Computed values

DFT-r2SCAN run on cubic rhodium (space group Fm-3m), cleavage fracture on a (111) plane decorated with Hf_Rh substitutional defects, Hf areal density 4.0 nm⁻², i.e. 1 per 4 in-plane primitive cells, uncharged cell, interlayer spacing 2.19 Å at the cut (remark: r2SCAN probably overstates the clean faces' magnetism) finished: rigid decohesion energy at an opening of 0.25 Å = 0.417 J m⁻², rigid decohesion energy at an opening of 0.45 Å = 1.049 J m⁻², rigid decohesion energy at an opening of 0.5 Å = 1.218 J m⁻², rigid decohesion energy at an opening of 0.65 Å = 1.716 J m⁻², rigid decohesion energy at an opening of 0.9 Å = 2.467 J m⁻², rigid decohesion energy at an opening of 1.4 Å = 3.542 J m⁻²
harmonic transition-state theory on rev-vdW-DF2 run on surface reaction MoO(HCl)(NH2)Cl3(ads) → MoO(NH2)Cl3(ads) + HCl(ads) on Mo/N-terminated β-Mo2N(001) (remark: this method missed its lab check on barriers; only an estimate, as no saddle converged) finished: log10 of the rate constant of the forward reaction in s⁻¹ at 200 °C = 10.4, log10 of the rate constant of the forward reaction in s⁻¹ at 300 °C = 10.7, log10 of the rate constant of the forward reaction in s⁻¹ at 400 °C = 11.0, log10 of the reverse rate coefficient in s⁻¹ per surface site at 300 °C, for unit coverages of the reacting species = -8.3
HISS run on oxygen-vacancy–hydrogen complex near the interface of an amorphous HfO2 film on amorphous SiO2, z = 5.5 Å into amorphous SiO2, with z = 0 at interface 1 (remark: one site in one model; a metastable level in HSE06; the passivant doesn't stay bonded at the defect; the same calculation in HSE06 missed its lab check) finished: E(+3/+2) − E_V, with E_V of amorphous HfO2 = 2.81 eV
r2SCAN+rVV10//rev-vdW-DF2 run on elementary step CpZrCl3* + AlH2* → CpZrCl2* + AlH2Cl* on ZrAl3(110) (D0_23, Al-terminated) (remark: the same calculation in rev-vdW-DF2 missed its lab check; the barrier may be too low, as DFT didn't follow the whole path) finished: energy barrier measured from the isolated adsorbed reactants = 0.30 eV
r2SCAN-D4//ωB97X-D3(BJ) run on gas-phase ion-pair formation e⁻ + P(NEt2)2(OH) → P(NEt2)2⁺ + OH⁻ + e⁻ (remark: not checked against measurements) finished: thermodynamic threshold (T = 0 K) = 7.62 eV
PBEsol ΔSCF on r2SCAN+rVV10 geometries run on Si(100)-(2×1), with one H on each dimer atom, surface Si atom (bonded to H and 2 Si, and to O of the adsorbate; 0.1 Å above the adsorbate-free surface's top heavy atom) beside intact adsorbed OH, coverage 0.85 per nm² (remark: its lab check passed, but had no case like this; a bond of the surface opens) finished: Si 2p3/2 binding energy (referenced to the vacuum level of the adsorbate-free surface, calibrated to one measured line) = 104.92 eV, Si 2p3/2 CLS relative to the substrate component = 0.93 eV
DFT-HSE06 run on InAl7N8 (space group Cm), Pd on Al's site, an ordered alloy, on the 2a site with 4 N neighbours at a mean 1.91 Å finished: distance between Pd and its nearest neighbor N in the -2 charge state = 2.18 Å, off-center displacement of Pd (charge state -2) = 0.10 Å, distance between Pd and its nearest neighbor N in the -3 charge state = 2.21 Å, off-center displacement of Pd (charge state -3) = 0.45 Å
transition-state theory on PBEsol run on single Co adatom at a densely packed step edge of V(110) (remark: the same calculation in r2SCAN+rVV10 missed its lab check on barriers; the adatom is metastable, as it's lower once it enters or rearranges the surface; functionals disagree on its spin) finished: per-path rate constant for adatom hopping on the terrace at 25 °C = 5.6e+06 s⁻¹, per-path rate constant for adatom hopping on the terrace at 100 °C = 7.5e+07 s⁻¹, per-path rate constant for adatom hopping on the terrace at 250 °C = 1.4e+09 s⁻¹, per-path rate constant for adatom hopping on the terrace at 400 °C = 7.5e+09 s⁻¹
r2SCAN+rVV10 run on MoCl5/GaN(10-10), clean surface, molecular adsorption, coverage 1.01 nm⁻² (remark: not checked against measurements; partly dissociated, with a bond stretched by over 18%; at best metastable, as a reacted form is lower in r2SCAN+rVV10) finished: adsorption energy E_ads (negative = exothermic) = -4.64 eV
DFT-r2SCAN run on cubic silicon carbide (space group F-43m), vanadium replacing silicon at the carbon core of the Lomer edge dislocation, Burgers vector 1/2⟨110⟩, line along ⟨110⟩, glide plane (001), core structure: 5/7 ring, one defect per 12.3 Å of line (remark: this method missed its lab check in Si; may be much too strong, as the cell's other dislocations add to the shear; the crystal between the cell's cores is strongly sheared) finished: defect–dislocation interaction energy, attraction counted as positive, Fermi energy 0.34 eV above the valence band edge = 0.49 eV, defect–dislocation interaction energy, attraction counted as positive, Fermi energy 1.66 eV above the valence band edge = 1.58 eV
r2SCAN+rVV10 run on P42/nmc tetragonal Hf0.5Zr0.5O2, Zn on 3.12% of cation sites, compensating O vacancies on 1.56% of O sites, +2% biaxial strain relative to the polar phase's (111) plane, lowest-energy orientation for this phase, one Zr16Hf15ZnO63 SQS cell (remark: the tetragonal cell is distorted, and is tetragonal only on average) finished: average Bader charge of Zn = 1.36 e, average Bader charge of Hf = 2.73 e, average Bader charge of Zr = 2.69 e, average Bader charge of O = -1.35 e
DFT-PBEsol run on Ruddlesden-Popper phase Sr5Ti4O13 with 1 Pb substituted for Sr in a cell of 2 formula units, stress-free, space group P1, the ideal Ruddlesden-Popper cell's axes a ≤ b (remark: the same calculation in r2SCAN+rVV10 missed its lab check; the cell is polar, so this may be a frozen ferroelectric's response) finished: wavenumber of the soft transverse optical phonon polarised along a = 36 1/cm, soft-mode frequency ω_s in the b direction = 52 1/cm, soft-mode frequency along the c axis = 163 1/cm, soft-mode fraction of the ionic dielectric constant along a = 0.27, soft-mode dielectric strength normalised to the sum over all polar phonons (E ∥ b) = 0.28, fractional soft-mode contribution to ε_ion along c = 0.15
DFT-HSE06 run on nitrogen-vacancy–hydrogen complex near the interface of Si3N4-capped polar Al0.25Ga0.75N, a-Si3N4, 1.2 Å from interface 1 on metal-polar Al0.25Ga0.75N(0001) (remark: one site in one model; the passivant doesn't stay bonded at the defect; its depth differs with its charge) finished: spin-only total magnetic moment of the supercell, charge state +3 = 1 Bohr magnetons, shortest interatomic distance from the H atom to a bonded neighbour, N, charge state +3 = 1.029 Å, q_IAO(H), charge state +3 = 0.30 e, largest local magnetic moment by Hirshfeld analysis, on Si, charge state +3 = 0.29 Bohr magnetons
DFT-r2SCAN run on Mn-decorated Σ19 (331)[1-10] symmetric tilt GB in face-centred cubic Cu, solute coverage 0.9 atoms/nm² (remark: this method missed its lab check) finished: impurity segregation energy at its preferred segregation site, relative to its preferred site in bulk copper (negative if bound) = -0.22 eV
LC-ωPBE-D3(BJ)/SMD//B3LYP-D4 with no outer waters run on aqueous conversion of [Ce(C6H6NO6)(H2O)5] (distorted capped square antiprismatic, doublet, ligand bound by 1 amine N and 3 carboxyl O) to [Ce(C6H6NO6)(H2O)4] (dodecahedral, doublet, ligand bound by 1 amine N and 3 carboxyl O), balanced by liquid water; ligand, in any protonation state: nitrilotriacetate (remark: not checked against measurements) finished: standard free energy change ΔG° at 25 °C = -6.4 kJ mol⁻¹
RPBE//rev-vdW-DF2 run on reaction Si2H6* → 2 SiH3* on Si-terminated MnP-type RhSi(011) (axes b < a < c) precovered with 4.4 PF3 per nm², 1.58 nm² of surface per periodic cell (remark: not checked against measurements; an adsorbed state may be short-lived) finished: surface reaction energy ΔE, each adsorbate in its own cell = 0.61 eV